First-principles data

According to r2SCAN+rVV10, the reaction 1/2 H2(g) → H(surface) on Al(111) + 10.9 H/nm² (adsorbed on the bare surface) (0.83 nm² cell) (remark: this method missed its lab check; a rebuilt layer, which a real surface needn't reach) has an integral reaction energy at this coverage, averaged from zero coverage of 0.08 eV and a mean energy change of the reaction on going from 7.3 nm⁻² to this coverage of 0.05 eV.

According to HSE06-D3(BJ)//r2SCAN+rVV10, the reaction Ru(tmm)(CO)3 → Ru(tmm)(CO)2* + CO (Ru(tmm)(CO)3 = tricarbonyl(trimethylenemethane)ruthenium) at a full inhibitor layer of aniline (bound by aniline + OH* → C6H6N* + H2O; 2.7 per nm²), less one molecule per cell, on amorphous TiO2 with 4.1 OH per 100 Å² of surface (1.46 nm² cell) (remark: not checked against measurements; an unconfirmed saddle; one patch of a glass that a learned potential made) has an apparent activation energy relative to the separated reactants of 0.75 eV, an activation energy E_a referenced to the adsorbed state of 1.60 eV and an E_TS(inhibited) − E_TS(uninhibited), each at its best site of -0.05 eV.

According to RPA+rSE@PBEsol//r2SCAN+rVV10, adsorbed HBr on a bare monoclinic HfO2 (-111) surface (coverage 0.76 per nm², intact) (remark: not checked against measurements; at best metastable, as a reacted form is lower in r2SCAN+rVV10) has an adsorbate binding energy E_b (more negative = stronger binding) of -0.51 eV.

At the LDA on r2SCAN geometries level, the CTB on (111) in Au (gold) [Fm-3m, #225] (under 2% compressive biaxial strain in the plane) (remark: not checked against measurements) shows a fault energy per unit area of -0.7 mJ/m².

According to PBEsol + Boltzmann transport, hR6-calcium disilicide (remark: the same calculation in r2SCAN missed its lab check) has a ρ_a(673 K), phonon-limited of 51.2 micro-ohm cm, a phonon-limited electrical resistivity along c at 673 K of 72.8 micro-ohm cm and a direction-averaged phonon-limited resistivity at 673 K of 56.9 micro-ohm cm.

At the PBEsol + Landauer transport level, Cu at the Σ3 (110) twist grain boundary in bcc Mo (substituting for Mo, 2.37 solute atoms per nm²) (remark: the same calculation in r2SCAN missed its lab check on pure metals' clean boundaries; may not be converged) shows an additional specific resistance due to the solute of 0.107 fΩ m², an AR of 0.848 fΩ m², an average reflection probability R of 50.4 % and an area-normalized Landauer conductance of 0.5941 ×10¹⁵ S/m².

According to HSE06-D3(BJ) on r2SCAN+rVV10 geometries, a parallel bilayer of InSe in AbbA AbbA stacking (at +4% biaxial strain, sites lettered from the bottom, anions in capitals) (remark: not checked against measurements; sensitive to the layer spacing, which this method didn't relax) has a stacking energy relative to AbbA BccB of 166.34 meV per unit cell.

At the DD-PBE0 on HSE06 geometries level, a H interstitial complexed with Mg on the Al site in corundum (aluminum oxide) (charge +2, spin 1, about C1 symmetry, nucleus: Al with 6 O at 1.83 to 2.01 Å, 1.99 Å from the atom with the most spin) shows a quadrupole coupling constant C_Q(²⁷Al) of 5.68 MHz and a N↑ − N↓ in the atom's Voronoi cell of -0.011 electrons.

According to DD-PBE0, interstitial O in amorphous In-Ga-Zn oxide (In:Ga:Zn = 2:1:2) (at a site where it rests at charge 0 as a peroxide ion, with O bonded to Zn at 1.99 Å, Zn at 1.99 Å, and O bonded to Zn at 1.96 Å, In at 2.24 Å) (remark: a learned potential made the glass; not checked against measurements, and a related check on crystals missed; a single hole may be bound too weakly; one site in one model; a lower form of another sort isn't counted) has an effective correlation energy U of -1.30 eV.

At the r2SCAN+rVV10 on r2SCAN geometries level, an extra Zn atom in silicon-rich hydrogenated amorphous silicon nitride (SiN:H) with 13% H (charge +1, Fermi level at mid-gap, mean over cells' lowest sites) (remark: not checked against measurements; the glass is a bond-switching model) shows a formation energy with μ_Zn = E(bulk Zn) of 2.08 eV and an insertion energy relative to an isolated Zn atom of 0.39 eV.

At the HSE06 level, Cl on the C site in beta-silicon carbide (3C polytype, charge +2, spin 1/2, about Td symmetry, nucleus: Si with 4 C at 1.87 to 1.90 Å, 3.13 Å from the atom with the most spin, mean of 12 alike) (remark: the cell is far too small for this state; the isotropic part lacks core polarization) shows a ²⁹Si principal hyperfine coupling constant (smallest in magnitude) of -0.40 MHz, an intermediate-magnitude principal value of the ²⁹Si hyperfine tensor of -0.52 MHz and a ²⁹Si HF tensor principal value A_ii (largest in magnitude) of -2.67 MHz.

At the r2SCAN-D4/SMD//B3LYP-D4 level, the aqueous reaction Si(CH3)(OSiH3)3 + H3PO4 → CH4 + Si(OSiH3)3(OP(O)(OH)2) (undissociated molecules at 1 mol/L in pure water, no explicit solvent) (remark: checked against only a few measurements) shows a Gibbs free energy of reaction at 25 °C of -89.9 kJ/mol.

At the ωB97M-V//ωB97X-D3(BJ) level, the gas-phase dissociation TaCl(NH2)⁻ → Ta(NH2) + Cl⁻ (remark: not checked against measurements; a ground state's spin is unsure) shows a ΔE of dissociation at 0 K of 2.30 eV.

At the a collision-limit estimate on PBE0-D3(BJ) level, the gas-phase reaction TiCp(NMe2)3 → TiCp(NMe2)2 + NMe2 (remark: not checked against measurements) shows an upper bound on log10(k∞/s⁻¹) at 200 °C of -7.9, an upper bound on log10(k∞/s⁻¹) at 300 °C of -3.1 and an upper bound on log10(k∞/s⁻¹) at 400 °C of 0.3.

According to r2SCAN-D4/SMD//B3LYP-D4 with 12 explicit outer waters, the acid dissociation [WO2(C3H3O4)(OH)(H2O)] ⇌ [WO2(C3H2O4)(OH)(H2O)]⁻ + H⁺ in water (ligand, in any protonation state: malonate) (remark: the same calculation in ωB97M-V/SMD missed its lab check; the method's mean absolute error on like measurements is 2.6 log units) has an acidity constant pK_a at 25 °C of -2.8.

According to r2SCAN+rVV10//rev-vdW-DF2, CH3NH on the Si-terminated (111) surface of CoSi2 (remark: the same calculation in rev-vdW-DF2 missed its lab check) has an energy of formation from CH4(g), NH3(g) and H2(g) of -0.11 eV.

According to transition-state theory on HSE06-D3(BJ)//r2SCAN+rVV10, the reaction [C2H3O2]H* + Ru(EtCp)2 → [C2H3O2]Ru(EtCp)* + EtCpH (Ru(EtCp)2 = bis(ethylcyclopentadienyl)ruthenium) at a full inhibitor layer of acetic acid (bound by AcOH + OH* → C2H3O2* + H2O; 3.9 per nm²), less one molecule per cell, on amorphous Ta2O5 with 4.7 OH per 100 Å² of surface (1.27 nm² cell, gas at 10 Pa) (remark: not checked against measurements; from a constrained structure, not a true saddle; one patch of a glass that a learned potential made; the slab has a lower form; with estimated vibrations) has a common logarithm of the net per-site reaction rate in s⁻¹ at 150 °C, competition from other reactions ignored of -19.1, a common logarithm of the net per-site reaction rate in s⁻¹ at 250 °C, competition from other reactions ignored of -13.3 and a common logarithm of the net per-site reaction rate in s⁻¹ at 350 °C, competition from other reactions ignored of -11.1.

According to r2SCAN-D4//ωB97X-D3(BJ), gaseous MoH2F3⁻ (triplet, anion of: trifluorodihydridomolybdenum) (remark: the singlet is spin-contaminated, so the true gap may differ much) has a ΔE_elec(singlet − triplet) of 0.16 eV.

According to r2SCAN+rVV10, benzotriazole adsorbed on Si(100)-(2×1), with one H on each dimer atom (coverage 0.85 per nm², intact) has a Bader net charge on the adsorbed molecule or its fragments of 0.00 e and a ΔE_vac on adsorption of 0.00 eV.

At the HSE06 level, KNb4O5F [P4/mmm, #123] (r2SCAN structure) shows a ⟨v_F⟩ of 6.11 ×10⁵ m/s.

At the r2SCAN level, an O atom (bonded to 2 In and 2 Zn; to 1 In and 3 Zn without the defect; 3.00 Å from the defect) at interstitial H (charge -1; as H on metal; nearest metals Zn at 1.6 Å, Zn at 1.7 Å, In at 2.6 Å, Ga at 2.9 Å and Zn at 3.2 Å) in amorphous In-Ga-Zn-O (In:Ga:Zn = 2:1:1) (remark: such values missed their lab check; a learned potential made the glass; usually not the lowest form at this charge; includes a lasting rearrangement of the glass; the sign means little, as η is near 1) shows a C_Q (e²qQ/h) of ¹⁷O of -1.88 MHz and an electric-field-gradient (EFG) asymmetry η of 0.94.

According to HSE06 on r2SCAN geometries, an O atom (neighbours In at 2.09 Å (which has 4 O), In at 2.15 Å (5 O), In at 2.21 Å (5 O), In at 2.44 Å (6 O); 1.77 Å from the defect) at an O vacancy (charge +2; the missing O was bonded to 4 In; nearest metals In at 1.7 Å, In at 2.1 Å, In at 2.3 Å, In at 2.5 Å and Zn at 3.2 Å) in amorphous In-Ga-Zn-O (In:Ga:Zn = 5:1:6) (remark: such values missed their lab check; a learned potential made the glass; includes a lasting rearrangement of the glass) has a C_Q (e²qQ/h) of ¹⁷O of -3.11 MHz and an electric-field-gradient (EFG) asymmetry η of 0.86.

At the ωB97X-D3(BJ) level, the gas-phase reaction AlH(CH3)2 + SiH3N(CH3)2 → AlH(N(CH3)2)(CH3) + SiH3CH3 shows a singlet TS entropy relative to isolated reactants (T = 298 K, p = 1 bar) of -217.8 J/(mol K) and a zero-point energy correction to the activation enthalpy from separated reactants (singlet pathway) of 13.7 kJ/mol.

According to r2SCAN with HSE06 band edges, Sn on the As site in zinc blende aluminum arsenide [F-43m, #216] (in the growth that favours it most, with chemical potentials relative to the elements of 0 eV for Sn and -1.25 eV for As) (remark: not checked against measurements) has an E_form at the VBM (q = +2) of 1.25 eV, an E_form at the VBM (q = +1) of 1.28 eV, an E_form at the VBM (q = 0) of 1.64 eV, an E_form at the VBM (q = -1) of 2.54 eV and a formation energy with the Fermi level at midgap of 1.50 eV.

According to r2SCAN, an O atom (neighbours Ga at 1.92 Å (which has 5 O), Zn at 1.98 Å (5 O), Zn at 1.98 Å (4 O), Ga at 2.14 Å (4 O); 2.7 Å from the defect) at an O vacancy (charge 0; the missing O was bonded to 1 In, 1 Ga and 2 Zn; nearest metals Ga at 1.7 Å, In at 1.9 Å, Zn at 2.0 Å, Zn at 2.6 Å and Ga at 2.8 Å) in amorphous In-Ga-Zn-O (In:Ga:Zn = 2:1:3) (remark: not checked against measurements; a learned potential made the glass; it may ionize in a larger cell; with the core hole its sign may differ) has an initial-state contribution to the O 1s binding energy shift from the average over O atoms in the defect-free film of 0.01 eV and a ΔE_B(O 1s, initial state) with respect to the same site in the defect-free cell of 0.56 eV.

According to TASK on r2SCAN geometries, In-doped Si (Fd-3m, 2.3×10²⁰ cm⁻³, 0.463 at.% substitutional In) (periodic array of neutral dopants, at the undoped r2SCAN lattice, no spin-orbit coupling) (remark: the same calculation in HSE06 missed its lab check) has an optical effective mass m*_opt (undoped host, rigid bands, same hole concentration) of 0.305 m_0 and an unscreened ħω_p (undoped host, rigid bands, same hole concentration) of 1.02 eV.

At the r2SCAN level, an O atom (bonded to 1 Ga and 3 Zn; 2.73 Å from the defect) at an O vacancy holding two H (charge 0; as two H on metals; the missing O was bonded to 1 In, 1 Ga and 1 Zn; nearest metals Zn at 2.6 Å, In at 2.6 Å, Ga at 2.7 Å, Zn at 2.9 Å and Zn at 3.2 Å) in low-density amorphous InGaZnO4 (5.53 g/cm³) (remark: such values missed their lab check; a learned potential made the glass) shows a C_Q (e²qQ/h) of ¹⁷O of -1.98 MHz and an electric-field-gradient (EFG) asymmetry η of 0.46.

According to r2SCAN + Landauer transport, carbon at a Σ5 (001) twist grain boundary in face-centered cubic rhodium (interstitial, 1.38 solute atoms per nm²) (remark: this method missed its lab check on pure metals' clean boundaries; may not be converged) has an additional specific resistance due to the solute of 0.028 fΩ m², an AR of 0.426 fΩ m², an average reflection probability R of 50.4 % and an area-normalized Landauer conductance of 1.182 ×10¹⁵ S/m².

According to transition-state theory on PBE0-D3(BJ) on r2SCAN+rVV10 geometries, one He atom in Si3N4 glass (remark: not checked against measurements; a learned potential made the glass; uncertain by an order of magnitude or more; a real film may be far more permeable) has a base-10 logarithm of the dilute-gas permeability P in mol/(m s Pa) at 25 °C, median across 5 cells of -50.2, a base-10 logarithm of the dilute-gas permeability P in mol/(m s Pa) at 200 °C, median across 5 cells of -36.6, a base-10 logarithm of the dilute-gas permeability P in mol/(m s Pa) at 400 °C, median across 5 cells of -29.8 and a base-10 logarithm of the dilute-gas permeability P in mol/(m s Pa) at 900 °C, median across 5 cells of -22.9.

According to CCSD(T)//PBE0-D3(BJ), the gas-phase reaction ZnH(NiPr2) → Zn + HNiPr2 (remark: not checked against measurements) has a one-step enthalpic barrier at 298 K of 245.6 kJ/mol.

At the PBEsol on r2SCAN geometries level, Sb interstitial in a-Si2N2O (Fermi level at mid-gap) (remark: not checked against measurements; a learned potential made the glass; the guest binds to a flaw of the glass in some cells; this method may prefer other sites) shows a most stable charge state of 1 e.

According to PBE0-D3(BJ)/SMD//B3LYP-D4, the aqueous oxidation of the Si-Si bond of SiHF-Si on an edge of a ten-atom cage cut from silicon and capped with H, as on a (100) face (a cluster model of silicon) by peracetic acid (3 further explicit waters, etchant at 1 mol/L, multistep oxidation) (remark: this method missed its lab check; the change with temperature is unreliable; a structure keeps a stray imaginary mode) has a log10 of the Eyring rate constant per bond (s⁻¹) at 80 °C and 1 M etchant of 2.3.